crystal  system  theory  remark  result
a free-standing (111) film of 4 cation layers cut from polar orthorhombic (Pca21) ZrO2  polar axis c, bare  r2SCAN+rVV10  not checked against measurements  mean cation Bader charge in cation layer 1 (counted from the polarization's positive face) 2.63 e; mean cation Bader charge in cation layer 2 (counted from the polarization's positive face) 2.68 e; mean cation Bader charge in cation layer 3 (counted from the polarization's positive face) 2.68 e; mean cation Bader charge in cation layer 4 (counted from the polarization's positive face) 2.65 e
freestanding (101)-oriented HfO<sub>2</sub> thin film 8 cation layers thick, cut from the ferroelectric orthorhombic Pca2_1 phase  without surface passivation, polar axis along [001]  r2SCAN+rVV10  not checked against measurements; it may have no barrier to the lower form; only metastable  mean cation Bader charge in cation layer 1 (counted from the polarization's positive face) 2.57 e; mean cation Bader charge in cation layer 2 (counted from the polarization's positive face) 2.64 e; mean cation Bader charge in cation layer 3 (counted from the polarization's positive face) 2.66 e; mean cation Bader charge in cation layer 4 (counted from the polarization's positive face) 2.66 e; mean cation Bader charge in cation layer 5 (counted from the polarization's positive face) 2.66 e; mean cation Bader charge in cation layer 6 (counted from the polarization's positive face) 2.67 e